First-principles data

Gd3AlO (C222), Co substituting for Al, 1 in 6 by DFT-PBEsol → a-axis length 6.676 angstrom, b lattice parameter 6.671 angstrom, c lattice constant 4.712 angstrom, average nearest-neighbor distance at the 12-coordinate dopant site 3.290 angstrom, ΔV_atom/V_atom -0.608 %